Computed values

According to DFT-r2SCAN, SnMoS4 [No. 82] has a volume per atom of 29.0 Å³/atom. According to rev-vdW-DF2, Al2LaMg [No. 123] has a formation enthalpy of -0.27 eV atom⁻¹. At the HSE06+D3 level, α-PtO2 [No. 164] shows a mass per unit volume of 10.72 g/cm³, a mean nearest-neighbor separation of 2.014 angstrom, a unit cell dimension a of 3.099 angstrom, a c of 4.231 angstrom and a mean distance d_avg of the 6 nearest atoms from the Pt site of 2.014 angstrom. In experiments on PtO2 (P-3m1), the density is 10.2 g/cm³ and a = 3.08, c = 4.19 Å (hexagonal). According to DFT-HSE06, InMg2AgO4 [No. 121] has an electron band mass of 0.30 m0. At the rVV10 level, ZnMgI3Br [No. 1] shows a formation enthalpy of -1.17 eV atom⁻¹. At the PBEsol+D3(BJ) level, TlKS [No. 156] (lattice fixed to that of RbTlS) shows a calculated E_g (direct) of 1.638 eV. According to DFT-PBEsol, fluorite-type PbO2 has a mass per unit volume of 10.50 g/cm³, a mean nearest-neighbor separation of 2.307 angstrom, a unit cell dimension a of 5.328 angstrom and a smallest separation between any lead atom and another atom of 2.307 angstrom. In the lab, PbO2 (Fm-3m) shows a = 5.349 Å (fluorite). In the lab, PbO2 (plattnerite, P42/mnm) shows a density of 9.375 g/cm³ (given as specific gravity). At the DFT (LDA) level, WNbO4 [No. 10] shows a density of states within about 0.2 eV of the Fermi energy of 0.576 states/eV per atom. According to DFT-PBEsol, AuK [No. 187] has a volume per atom of 35.5 Å³/atom. According to r2SCAN+D3(BJ)-ATM, LiNbO3-type SnZnO3 has a min. optical phonon freq. at Γ (imag. as negative) of 112.1 cm⁻¹, a mean high-frequency relative permittivity of 4.304 and a mean long-wavelength refractive index of 2.075. According to DFT-r2SCAN, YScAuAg [P4mm] has a ρ_ph(300 K) along c of 40.97 micro-ohm cm, an EPC constant λ of 0.475 and a conduction-electron mean free path at 300 K of 4.552 nm. According to BLYP, Au5Nb [No. 65] has a density of states within about 0.2 eV of the Fermi energy of 0.886 states/eV per atom.